Calculated properties

DFT-r2SCAN predicts that the recoil ejection of SO2 from the surface of monolayer of MoS2, then modified (S replaced by 2 O: 2.9 per nm²) (kick along the outward normal to the group SO2 as a whole with ligands that it shared with its neighbours, which has 1 S-O and 1 O-Mo bonds to the surface and whose S lies 0.87 Å below the highest atom, 1.40 nm² cell at 0 K) has a pre-kick S-O surface-attachment bond length of 1.70 Å, a pre-kick O-Mo surface-attachment bond length of 1.97 Å, a mean S–O bond distance within the group prior to the kick of 1.50 Å, a total Bader charge of the group before recoil of 0.02 e, a Bader charge on the kicked S atom before the kick of 2.47 e and an avg. Bader charge (bonded Mo neighbors, pre-kick) of 2.11 e.